Formula, Case, Functional, Remark, C_Q(¹⁷O) [MHz], Asymmetry parameter of the nuclear quadrupole interaction
low-density a-InGaZnO4 (ρ = 4.75 g/cm³), "O atom (bonded to 2 In, 1 Ga and 1 Zn; 2.85 Å from the defect) at an O vacancy holding two H (charge +2; as one H on metal and a hydroxyl; the missing O was bonded to 2 In, 1 Ga and 1 Zn; nearest metals Zn at 2.0 Å, Ga at 2.1 Å, In at 2.6 Å, In at 2.7 Å and Ga at 3.3 Å)", r²SCAN, such values missed their lab check; a learned potential made the glass, 2.83, 0.52
a-InZnO (In:Zn = 1:2), "O atom (bonded to 3 In and 1 Zn; 3.75 Å from the defect) at an O vacancy (charge +2; the missing O was bonded to 3 In and 1 Zn; nearest metals In at 2.3 Å, Zn at 2.5 Å, In at 2.7 Å, In at 3.2 Å and In at 3.3 Å)", r²SCAN, such values missed their lab check; a learned potential made the glass, 4.82, 0.07